Simulation summary

When the reaction RuO4 → RuO4* (in which the surface's Si-N bond parts) at a full inhibitor layer of HCOOH (bound by HCOOH + NH2* → CHO2* + NH3; 4.3 per nm²), less one molecule per cell, on amorphous Si3N4 with 4.3 NH2 and 4.3 NH per nm² (1.16 nm² cell, gas at 10 Pa) is calculated with transition-state theory on rev-vdW-DF2//r2SCAN+rVV10 (remark: not checked against measurements; a higher saddle may lie on the way; from a constrained structure, not a true saddle; its edge-sharing tetrahedra may be unusually reactive; one patch of a glass that a learned potential made; the slab has a lower form; with estimated vibrations), the decadic logarithm of the rate coefficient in s⁻¹ for reaction out of the adsorbed state at 250 °C is -12.9.

We ran transition-state theory on rev-vdW-DF2//r2SCAN+rVV10 on the reaction [C5H7O2]* + Mo(MeCp)(CO)2(NO) → [C5H7O2]Mo(MeCp)(CO)(NO)* + CO (Mo(MeCp)(CO)2(NO) = dicarbonyl(methylcyclopentadienyl)(nitrosyl)molybdenum) at a full inhibitor layer of acetylacetone (enol) (bound by Hacac + OH* → C5H7O2* + H2O; 3.6 per nm²), less one molecule per cell, on amorphous Al2O3 with 7.2 OH/nm² (1.11 nm² cell, gas at 10 Pa) (remark: not checked against measurements; an unconfirmed saddle; one patch of a glass that a learned potential made; the slab has a lower form; with estimated vibrations) and found that its decadic logarithm of the rate coefficient in s⁻¹ for reaction out of the adsorbed state at 250 °C is -14.3.

We ran transition-state theory on ωB97M-V//r2SCAN+rVV10 on the reaction Ru(chd)(CO)3 → Ru(chd)(CO)2* + CO (Ru(chd)(CO)3 = tricarbonyl(1,3-cyclohexadiene)ruthenium) at a full inhibitor layer of butylphosphonic acid (bound by BuPO3H2 + OH* → PC4H10O3* + H2O; 3.4 per nm²), less one molecule per cell, on amorphous SiO2 with 4.1 OH per nm² (1.45 nm² cell, gas at 10 Pa) (remark: not checked against measurements; from a constrained structure, not a true saddle; one patch of a glass that a learned potential made; the slab has a lower form; with estimated vibrations) and found that its decadic logarithm of the rate coefficient in s⁻¹ for reaction out of the adsorbed state at 250 °C is -4.2.

When the reaction Ru(EtCp)2 → Ru(EtCp)* + EtCp* (Ru(EtCp)2 = bis(ethylcyclopentadienyl)ruthenium) at a full inhibitor layer of aniline (bound by aniline → C6H6N* + ½ H2; 2.0 per nm²) on bare Co(0001) (1.47 nm² cell, gas at 10 Pa) is calculated with transition-state theory on optB88-vdW//r2SCAN+rVV10 (remark: not checked against measurements; from a constrained structure, not a true saddle; the inhibitors move aside, over an unknown barrier; with estimated vibrations), the decadic logarithm of the rate coefficient in s⁻¹ for reaction out of the adsorbed state at 250 °C is -4.1.